Computed values

sulphotsumoite (Bi3Te2S) | HSE06+SOC | intrinsic σ/τ along the a axis at room temperature 3.8 ×10¹⁸ per Ω m s | intrinsic σ/τ along the a axis at 600 K 10 ×10¹⁸ per Ω m s | intrinsic σ/τ along the a axis at 900 K 15 ×10¹⁸ per Ω m s
Ge4 Sr3 Zn2 [C2/m] | DFT (r2SCAN) | superconducting energy gap 0.019 meV | London magnetic penetration depth 100 nm | coherence length in the superconducting state 4100 nm | electronic specific heat coefficient γ including electron-phonon enhancement 5.4 mJ/(K² mol of formula units) | total density of states at E_F (spin up + spin down) 0.19 per eV per atom | plasma energy ħω_p 2.3 eV
perovskite HgTiO3 [R-3c] | r2SCAN+SOC | intrinsic σ/τ along the a axis at 900 K 0.00018 ×10¹⁸ per Ω m s | σ_c/τ (undoped, 900 K) 7.5e-05 ×10¹⁸ per Ω m s
TaO2 [I41/a], electrons | HSE06+SOC | S at carrier concentration 1e+18 cm⁻³ and T = 300 K -495 μV K⁻¹ | S at carrier concentration 1e+19 cm⁻³ and T = 300 K -301 μV K⁻¹ | S at carrier concentration 1e+20 cm⁻³ and T = 300 K -138 μV K⁻¹ | S at carrier concentration 1e+21 cm⁻³ and T = 300 K -50 μV K⁻¹